Simulation summary

DFT-r2SCAN predicts that the strontium palladium germanide SrPdGe3 (I4mm) has an electronic DOS in a window of about ±0.4 eV centered on the Fermi energy of 0.320 states/eV per atom.
MS-PBEl predicts that magnesium at the silver position (Mg(Ag)) (next to 9 Ag and 3 Ru) in Ru-Co-Ag compound RuCoAg2 (P-3m1) (6.25% Mg) has an electronic DOS in a window of about ±0.4 eV centered on the Fermi energy of 0.759 states/eV per atom, a near-E_F spin polarization of -15.63 %, a total magnetic moment per cell of 22.85 μB and a largest single-site spin moment (m_max) of 1.992 μB.
optB88-vdW predicts that NiPtBi2O8 (P2/m) has an electronic DOS in a window of about ±0.4 eV centered on the Fermi energy of 0.296 states/eV per atom, a near-E_F spin polarization of -4.57 % and a largest single-site spin moment (m_max) of 1.143 μB.
DFT-PBEsol gives Sn substituting for As in Ca2ZnNAs (P4/mmm) (1 in 6) an electronic DOS in a window of about ±0.4 eV centered on the Fermi energy of 0.129 states/eV per atom.
DFT-PBEsol predicts that Ba3MnO6Sb2 (P-3m1) has an electronic DOS in a window of about ±0.4 eV centered on the Fermi energy of 0.198 states/eV per atom, a near-E_F spin polarization of 19.93 %, a Hill shear modulus of 46.02 GPa, a Young's modulus (Voigt–Reuss–Hill average) of 114.7 GPa, an elastic stiffness constant C11 of 148.7 GPa and an elastic stiffness constant C12 of 47.26 GPa.
DFT (LDA) predicts that a neutral missing nitrogen atom (v(N)) (next to 1 Mo and 5 Ta) in tantalum molybdenum aluminum nitride Ta2MoAlN2 (P2_1/m) (24-atom cell) has an electronic DOS in a window of about ±0.4 eV centered on the Fermi energy of 0.387 states/eV per atom.
DFT-PBEsol gives the Ta-Nb-In compound TaNb6In (Pm-3) an electronic DOS in a window of about ±0.4 eV centered on the Fermi energy of 0.953 states/eV per atom.
DFT (LDA) gives B2 AlCo an electronic DOS in a window of about ±0.4 eV centered on the Fermi energy of 0.508 states/eV per atom.
DFT-r2SCAN gives the ruthenium cobalt silicide RuCo3Si8 (Fmmm) an electronic DOS in a window of about ±0.4 eV centered on the Fermi energy of 0.408 states/eV per atom.
rMS-RPBEl gives L12 InPt3 (Pm-3m) an electronic DOS in a window of about ±0.4 eV centered on the Fermi energy of 0.666 states/eV per atom.
GAM gives V substituting for Ti in TiW7 (P4/mmm) (1 in 4) an electronic DOS in a window of about ±0.4 eV centered on the Fermi energy of 0.405 states/eV per atom.
r2SCAN+SOC gives W2TiMoSi4 (Pmm2) an electronic DOS in a window of about ±0.4 eV centered on the Fermi energy of 0.461 states/eV per atom.